We ran r2SCAN on substitutional N on the O site in amorphous In-Zn-O (In:Zn = 1:3) (O site, d(O–Zn) = 1.98, 2.03, 2.04 Å and d(O–In) = 2.06 Å in the defect-free cell) (remark: a learned potential made the glass; not checked against measurements, and a related check on crystals missed; a single hole may be bound too weakly; one site in one model) and found that its effective correlation energy U is 0.28 eV. We ran RPBE//rev-vdW-DF2 on bond scission in AlH(CH<sub>3</sub>)<sub>2</sub>* to give AlH(CH<sub>3</sub>)* and CH<sub>3</sub>* on Al-terminated θ-CuAl<sub>2</sub>(001) with a pre-existing acac adlayer of 2.2 ligands per nm² (1.83 nm² cell, acac: acetylacetonate) (remark: the surface itself rearranges; the layer rearranges into a lower form than its reference; the layer has a lower arrangement that the search missed; counts from the reactant's rearranged layer; the top lies below the separated reactants or products) and found that its activation barrier from the adsorbed reactant is 0.02 eV. We ran r2SCAN+rVV10 on substitutional Mn on the Zr site in freestanding 1T-ZrSe<sub>2</sub> monolayer (remark: not checked against measurements) and found that its formation energy when neutral (from α-Mn and hcp Zr) is 3.11 eV. When the reaction O-GaMe2* → O-Ga(CH2)* + CH4 (hydrogen transfer between ligands; following O-H* + GaMe3 → O-GaMe2* + CH4; the grafted Ga is bonded to one O and one OH of the surface) on hydroxylated α-cristobalite SiO<sub>2</sub>(101) with 4.9 single silanols per nm² (1.63 nm² surface cell) is calculated with ωB97M-V//r2SCAN+rVV10 with a CCSD(T) cluster correction (remark: not checked against measurements; other bonds change too), the reaction energy (to the separated products) is -0.31 eV, the reaction energy (to the adsorbed products, before desorption) is -0.46 eV and the desorption energy of the gaseous product is 0.15 eV. When one impact of a neutral 6.8 eV Xe atom on pristine platinum (111) surface (incidence angle 30° from the surface normal, impact parameters 2.00 and 1.15 Å to two top-layer Pt atoms, slab at 0 K, at peak force on the projectile) is calculated with r2SCAN+rVV10 on r2SCAN geometries (remark: not checked against measurements; one trajectory, not a mean), the potential energy (relative to the slab at rest and the projectile far away) is 3.28 eV. We ran rev-vdW-DF2//r2SCAN+rVV10 on the reaction O(g) → O(surface) on initially bare Cu(100), after adsorbing 3.9 O per nm² (1.01 nm² cell) (remark: r2SCAN+rVV10 missed its lab check) and found that its mean reaction energy (from zero up to this coverage) is -5.13 eV. We ran PBEsol on randomly distributed C_Si substitutional defects in CoSi (space group P2<sub>1</sub>3, no. 198) (12.0 defects per 100 lattice sites, i.e. 24% of the Si sublattice) (remark: many defects may have changed form on relaxing; not fully relaxed) and found that its density of states at the Fermi level is 0.30 states/(eV atom). We ran LAK on r2SCAN geometries on a Zn atom (bonded to 4 O; 2.57 Å from the defect) at interstitial H (charge -1; as a hydroxyl; nearest metals Zn at 2.5 Å, Ga at 2.6 Å, Zn at 2.6 Å, Zn at 2.6 Å and Zn at 2.6 Å) in amorphous oxide of Ga and Zn in the atomic ratio 1:1 (remark: such values missed their lab check; a learned potential made the glass; it may ionize in a larger cell; metals trap two of the electrons, and in HSE06 such forms are almost never as stable as charge +1; includes a lasting rearrangement of the glass) and found that its quadrupole coupling C_Q of ⁶⁷Zn is -38.1 MHz. When an unsupported (001) nanosheet comprising 6 cationic layers of orthorhombic Pca21-ZrO<sub>2</sub> (polar axis [001], 2 HCl added to each side of the 27 Å² surface cell, positive and negative refer to the as-cut polarization) is calculated with r2SCAN+rVV10 (remark: not checked against measurements; the film left that phase as it relaxed, and what it became depends on the search), the mean bond length in cation layer 1 (counted from the polarization's positive face) is 2.230 Å, the mean bond length in cation layer 2 (counted from the polarization's positive face) is 2.149 Å, the mean bond length in cation layer 3 (counted from the polarization's positive face) is 2.149 Å, the mean bond length in cation layer 4 (counted from the polarization's positive face) is 2.149 Å, the mean bond length in cation layer 5 (counted from the polarization's positive face) is 2.149 Å and the mean bond length in cation layer 6 (counted from the polarization's positive face) is 2.230 Å. When an H atom (neighbours Zn at 1.68 Å (which has 4 O), Ga at 2.11 Å (5 O); nearest O at 2.34 and 2.36 Å) with the most spin in its sphere at interstitial H (charge 0; as H on metal; nearest metals Zn at 1.7 Å, Ga at 2.1 Å, Ga at 2.6 Å, In at 2.9 Å and In at 3.3 Å) in a-InGaZnO<sub>4</sub> (cooling rate 3 K/ps) is calculated with HSE06 on r2SCAN geometries (remark: a learned potential made the glass; the structure isn't a minimum in HSE06; this form is never the stable one in HSE06), the isotropic ¹H hyperfine coupling is 901 MHz, the principal ¹H hyperfine value (smallest in size) is 898 MHz, the principal ¹H hyperfine value (middle in size) is 900 MHz and the principal ¹H hyperfine value (largest in size) is 905 MHz. We ran r2SCAN + a Boltzmann size-effect model on NiSi (space group Pmmn, no. 59) ((111) top surface, current along [1-10], single crystal, fully diffuse surfaces, setting with a < b) (remark: not checked against measurements; its bulk resistivity comes from a calculation that missed its lab check) and found that its thin-film resistivity at 295 K (5 nm thick) is 24.4 μΩ cm, its thin-film resistivity at 295 K (10 nm thick) is 18.1 μΩ cm and its thin-film resistivity at 295 K (20 nm thick) is 14.6 μΩ cm. When an O atom (bonded to 1 In and 2 Ga at 1.81 to 2.23 Å) in amorphous oxide of In and Ga in the atomic ratio 1:1 (pristine, quenched model 2) is calculated with HSE06 on r2SCAN geometries (remark: such values missed their lab check; a learned potential made the glass), the quadrupole coupling C_Q of ¹⁷O is 5.12 MHz. We ran PBEsol on Pca2₁ ZrO<sub>2</sub> with Sc on 12.5% and Nb on 12.5% of the cation sites (fully relaxed, single Zr<sub>24</sub>Sc<sub>4</sub>Nb<sub>4</sub>O<sub>64</sub> SQS) (remark: not checked against measurements) and found that its mean optical permittivity is 5.69. We ran LDA on CuInP<sub>2</sub>S<sub>6</sub> (monolayer, structure type CuInP<sub>2</sub>S<sub>6</sub>) (uniform polarization reversal at fixed lattice) (remark: not checked against measurements) and found that its switching barrier is 214.43 meV per 10-atom cell. When CH<sub>4</sub>* → CH<sub>3</sub>* + H* on the Si/Ti-terminated C54-TiSi<sub>2</sub>(131) surface (lattice parameters a < b < c) is calculated with rev-vdW-DF2 (remark: this method missed its lab check), the activation barrier from the adsorbed reactant is 0.97 eV and the energy of the transition state relative to the gas-phase reactant is 0.52 eV. We ran transition-state theory on CCSD(T)//PBE0-D3(BJ) on the gas-phase reaction GaMe2(vinyl) → GaHMe2 + C2H2 (remark: not checked against measurements) and found that its log10 of the high-pressure rate constant in s⁻¹ (200 °C) is -11.2, its log10 of the high-pressure rate constant in s⁻¹ (300 °C) is -6.9 and its log10 of the high-pressure rate constant in s⁻¹ (400 °C) is -3.9. We ran ωB97X-D3(BJ) on the gas-phase abstraction Ir(MeCp)(chd) + CH3 → Ir(cyclo[C(CH2)CHCHCHCH])(chd) + CH4 (chd: 1,3-cyclohexadiene) and found that its Hirshfeld charge on the Ir in the first product is 0.16 e, its C-H distance (new bond in the second product) is 1.10 Å, its C-H Mayer bond order (new bond in the second product) is 1.00 and its Hirshfeld charge on the C in the second product is -0.17 e. We ran harmonic transition-state theory on rev-vdW-DF2 on MoO<sub>2</sub>Cl<sub>2</sub>* → MoO<sub>2</sub>Cl* + Cl* on Mo(110) precovered with 8.0 Cl/nm² (surface cell area 1.12 nm²) (remark: this method missed its lab check on clean surfaces' barriers; the layer rearranges into a higher form than its reference, and a lower one may exist; may be too fast, as any rise to the separated fragments isn't counted) and found that its log10 of the forward rate constant in s⁻¹ (200 °C) is 7.7, its log10 of the forward rate constant in s⁻¹ (300 °C) is 8.6, its log10 of the forward rate constant in s⁻¹ (400 °C) is 9.2 and its log10 of the reaction probability per collision from the gas (300 °C, if the layer doesn't block it) is 0.0. When polar orthorhombic (Pca21) HfO2 with Ti on 12.5% of the cation sites ((111) film at 0% biaxial strain, one quasi-random Hf28Ti4O64 cell, single domain, axis 1 the long one and 3 along the polarization as counted from fluorite) is calculated with r2SCAN+rVV10 (remark: not checked against measurements), the elastic constant C11 is 335 GPa, the elastic constant C22 is 401 GPa, the elastic constant C33 is 390 GPa, the elastic constant C23 is 120 GPa, the elastic constant C13 is 82 GPa and the elastic constant C12 is 122 GPa. We ran ωB97M-V//r2SCAN+rVV10 on the reaction N-H* + MgCp2 → N-Mg(C5H5)* + CpH (first ligand exchange) on AlN(10-10), with one NH2 on each top Al and one H on each top N (0.93 nm² cell) (remark: not checked against measurements) and found that its adsorption energy before reaction (negative if bound) is -1.18 eV, its reaction energy (from the separated reactants to the separated products) is 0.11 eV, its reaction energy (from the separated reactants to the separated products, at the best site found) is -0.32 eV, its reaction energy (from the separated reactants to the adsorbed products, before desorption) is -0.38 eV and its desorption energy of the gaseous product is 0.49 eV. When single Hf atom on a pristine graphene monolayer without a substrate is calculated with r2SCAN+rVV10 (remark: this method missed its lab check), the binding energy (at its deepest site, against the free atom, positive if bound) is 1.64 eV, the energy relative to the free atom (at the transition state for passing through) is 4.65 eV, the energy relative to bulk Hf (at its deepest site) is 5.05 eV and the energy relative to bulk Hf (at the transition state for passing through) is 11.33 eV. When Sc-doped m-Hf<sub>0.5</sub>Zr<sub>0.5</sub>O<sub>2</sub> (P21/c), 6.25 cat% Sc, with 1.56% compensating O vacancies (in-plane lattice fixed to the polar phase's (111) plane at -1% biaxial strain, most stable orientation of this phase, one Hf<sub>15</sub>Zr<sub>15</sub>Sc<sub>2</sub>O<sub>63</sub> special quasirandom structure) is calculated with r2SCAN+rVV10 (remark: not checked against measurements; the monoclinic phase is strongly distorted), the mean static permittivity (at fixed strain) is 22.6, the static permittivity normal to the film (at fixed strain, with its long axis at about 55° to the film's normal, its twofold axis at about 55° to the film's normal and the normal within its acute angle) is 21.8, the mean optical permittivity is 4.69, the lowest principal static permittivity (at fixed strain) is 16.3, the middle principal static permittivity (at fixed strain) is 22.1 and the highest principal static permittivity (at fixed strain) is 29.5. We ran LAK on r2SCAN geometries on a Zn atom (bonded to 5 O; 3.65 Å from the defect) at interstitial H (charge +1; as a hydroxyl; nearest metals Zn at 2.4 Å, Zn at 2.5 Å, Zn at 2.5 Å, Zn at 2.6 Å and Ga at 2.8 Å) in amorphous In-Ga-Zn oxide (In:Ga:Zn = 1:3:6) (remark: such values missed their lab check; a learned potential made the glass) and found that its quadrupole coupling C_Q of ⁶⁷Zn is -14.3 MHz. When bcc Mo(100) under a thin melt-quenched Ru layer (30 atoms/nm² layer, averaged over 2 samples, 159 Å² surface cell) is calculated with r2SCAN + Boltzmann transport (remark: this method missed its lab check; a learned potential made the layer; the bare face reconstructs in this cell; so thin a layer can crystallize, which makes the result depend on the cell), the diffuseness 1 - p of electron scattering (share of drift momentum lost, 0 if specular) is 0.863 and the added resistivity times thickness per surface of a thick film is 11.04 μΩ cm nm. We ran transition-state theory on rev-vdW-DF2//r2SCAN+rVV10 on the reaction Hf(NMe2)4 → C8H23HfN4* + H* (by C-H scission; Hf(NMe2)4 = tetrakis(dimethylamido)hafnium) on amorphous RuO<sub>2</sub> film on Ru(0001) bearing 3.8 OH/nm² (model of the native oxide on Ru) (10 Pa gas pressure, 1.57 nm² cell) (remark: this method missed its lab check on sticking probabilities; a structure isn't fully relaxed; includes a change of the surface's moments; includes a rearrangement of the surface; its electronic state is in doubt; one patch of a glass that a learned potential made; with estimated vibrations) and found that its log10 of the rate constant of the reaction from the adsorbed state in s⁻¹ (250 °C) is 4.8. We ran rev-vdW-DF2 on free-standing 2H-WSe<sub>2</sub> monolayer with an Ni interstitial inside the layer and found that its most stable charge with Fermi level in mid gap is 0.00 e. When an O vacancy in amorphous In-Ga-Zn oxide (In:Ga:Zn = 3:1:2) (mean over sites, Fermi level at the conduction band minimum, against ½O2) is calculated with HISS (remark: a learned potential made the glass; not checked against measurements), the formation energy (charge +2) is 3.61 eV. We ran rev-vdW-DF2 on the reaction Ru(cyclo[CCHCHCHCH])* → Ru* + cyclo[CCHCHCHCH]* on Ru(10-11) (remark: this method missed its lab check) and found that its activation barrier from the adsorbed reactant is 0.66 eV. We ran B3LYP-D4/C-PCM with no outer waters on the [Ru(C<sub>3</sub>H<sub>4</sub>N<sub>2</sub>)(OH)(H<sub>2</sub>O)<sub>4</sub>]2+ cation in aqueous media (octahedral, doublet, ligand bound by 1 ring N, protonated at ring N; ligand, in any protonation state: pyrazole) and found that its bond length from Ru to the ligand's ring N is 2.011 Å, its bond length from Ru to hydroxide is 1.919 Å, its shortest bond length from Ru to water is 2.106 Å and its longest bond length from Ru to water is 2.135 Å. We ran scalar-relativistic r2SCAN on a pair of neutral Ca and Cr atoms in vacuum (most stable electronic state found within the spin-unrestricted approach) and found that its expectation value of S² (0.5 Å apart) is 0.00, its expectation value of S² (0.6 Å apart) is 0.00, its expectation value of S² (0.7 Å apart) is 0.00, its expectation value of S² (0.8 Å apart) is 0.00, its expectation value of S² (0.9 Å apart) is 2.01 and its expectation value of S² (1 Å apart) is 2.00. When gaseous GaMe2(NSi2H6) (name: (disilylamido)dimethylgallium) is calculated with binary-encounter-Bethe (BEB) theory on Hartree-Fock orbitals with an ωB97M-V threshold (remark: not checked against measurements), the total electron-impact ionization cross section at 10 eV is 0.0999 Å², the total electron-impact ionization cross section at 12 eV is 0.563 Å², the total electron-impact ionization cross section at 15 eV is 2.31 Å², the total electron-impact ionization cross section at 20 eV is 6.83 Å², the total electron-impact ionization cross section at 30 eV is 13.1 Å² and the total electron-impact ionization cross section at 50 eV is 17.8 Å². When interstitial N at the Σ3 (111)[1-10] STGB in CsCl-structured NiAl (1.76 solutes per nm² of boundary) is calculated with RPBE (remark: not checked against measurements), the segregation energy from the same sort of site in bulk NiAl (negative if bound) (most stable site) is -1.08 eV.